According to PET-OMat-S+D3(BJ) (machine-learned potential), cubic KCaHgSb (P-43m) has a longitudinal speed of sound in a polycrystal of 3.159 km/s, a transverse speed of sound in a polycrystal of 1.948 km/s and an elastic Debye temperature of 205.7 K.
According to r2SCAN, α-quartz silicon dioxide (P3₁21) has a calculated band gap of 6.59 eV. Measurements on it find a band gap of 9.0 eV (quartz, approximate).